First-principles data

## Hg (space group C2/m)
DFT-r2SCAN results
remark: doubtful: it includes the strain energy of another functional's geometry
energy relative to the P6/mmm structure: 5.69 meV/atom

## orthorhombic ordered In0.625Ga0.375 (space group No. 47)
DFT-PBEsol results
lattice constant a: 3.286 Å
lattice constant b: 4.187 Å
lattice constant c: 13.20 Å
density: 7.164 g/cm³
mean distance to the nearest neighbour: 3.113 Å